Calculated properties

We ran r2SCAN on HfVPt₆ intermetallic [Fm3̄m, no. 225] and found that its formation enthalpy is -0.8 eV/atom.

When cobalt scandium zirconium oxide (CoScZrO₅) [P2₁/c, no. 14] is calculated with r2SCAN+U, the formation enthalpy is -3.0 eV/atom.

When CrO(SO₄) [C2/c, no. 15] is calculated with r2SCAN+U, the formation enthalpy is -1.7 eV/atom.

We ran r2SCAN on barium cobalt nitride (BaCo₄N₂) [P1̄, no. 2] and found that its formation enthalpy is -0.2 eV/atom.

We ran r2SCAN+rVV10 on bismuth iron oxide (Bi₁₄Fe₁₂O₃₉) [C2, no. 5] and found that its formation enthalpy is -1.4 eV/atom.

When Fe₄AlGeO₈ [Cm, no. 8] is calculated with r2SCAN, the formation enthalpy is -1.9 eV/atom.

When barium indium oxide (BaIn₂O₄) [Fd3̄m, no. 227] is calculated with r2SCAN, the formation enthalpy is -2.1 eV/atom.

When Sr₄SiSe₂ [P2₁/m, no. 11] is calculated with r2SCAN, the formation enthalpy is -1.5 eV/atom.

When Mg₂PdPt intermetallic [Fm3̄m, no. 225] is calculated with r2SCAN, the formation enthalpy is -0.8 eV/atom.

When YZn₁₁ intermetallic [Pm3̄m, no. 221] is calculated with r2SCAN, the formation enthalpy is -0.2 eV/atom.

When lithium titanium telluride (LiTi₃Te₆) [P3̄m1, no. 164] is calculated with r2SCAN+rVV10, the formation enthalpy is -0.9 eV/atom.

When Rb₂(NH₂)Cl [P2₁/m, no. 11] is calculated with r2SCAN+rVV10, the formation enthalpy is -1.0 eV/atom.

We ran r2SCAN on ZnIn₂GeN₄ [Pna2₁, no. 33] and found that its formation enthalpy is -0.2 eV/atom.

We ran r2SCAN on NdMo2O7 [Cmcm] and found that its formation enthalpy is -2.5 eV/atom.

We ran r2SCAN+rVV10 on SbAs₃Te₆ [P2₁/m, no. 11] and found that its formation enthalpy is 0.0 eV/atom.

When CrP2O7 [P21/c] is calculated with r2SCAN+U, the formation enthalpy is -2.3 eV/atom.

We ran r2SCAN on Sr₂CrMn₂P₂O₂ [I4/mmm, no. 139] and found that its formation enthalpy is -1.7 eV/atom.

We ran r2SCAN on strontium zinc telluride (SrZnTe₂) [Pnma, no. 62] and found that its formation enthalpy is -1.1 eV/atom.

When ilmenite ZnSnO₃ is calculated with r2SCAN, the formation enthalpy is -1.7 eV/atom.

When thorium manganese gallium silicide (ThMn₂GaSi) [I4mm, no. 107] is calculated with r2SCAN, the formation enthalpy is -0.5 eV/atom.

We ran r2SCAN+rVV10 on Hf3P2S3 [P3m1] and found that its formation enthalpy is -1.5 eV/atom.

When calcium vanadium oxide (CaV₅O₇) [P2₁, no. 4] is calculated with r2SCAN+U, the formation enthalpy is -2.5 eV/atom.

When Ba₃SrY₂Sb₂O₁₂ [R3, no. 146] is calculated with HSE06, the formation enthalpy is -2.7 eV/atom.

We ran r2SCAN on Si7C [P-43m] and found that its formation enthalpy is 0.2 eV/atom.